Computed values

DFT (PBE) predicts that Al₃Ni₂ in #123 (remark: doubtful) has an electronic density of states near the Fermi level (within about 0.2 eV) of 0.427 states/eV per atom. GFN1-xTB (tight binding) predicts that Ga₆Al₂P₇As in #156 has a frequency of the lowest Γ-point optical mode (negative values denote imaginary frequencies) of 34.30 cm^-1. DFT (PBE) gives RbCsAu₆S₄ in #8 an average Cs-site bond length (12 nearest neighbors) of 3.854 Å. DFT (PBE) predicts that Mn₂SeTe in #187 (remark: not the ground state) has a net magnetization of 2.10 μB per atom. DFT (PBE) predicts that Nb₆AlSiC₄ in #187 has a cell volume per atom of 13.3 Å³/atom. DFT (r2SCAN) gives Hf₃TiN₄ in #25 (-0.75% uniaxial deformation along [001]) a ΔE vs. the undeformed cell of 1.017 meV atom⁻¹ and an axial stress under uniaxial loading (tensile positive) of -3.762 GPa. PBE+D3(BJ) gives SnMoTeO8 in P3m1 a cell volume per atom of 16.4 Å³/atom. DFT (r2SCAN) predicts that Co₂HfSi₂ in #139 ((001)-plane biaxial strain: -1.6%) has an electronic density of states near the Fermi level (within about 0.2 eV) of 0.388 states/eV per atom.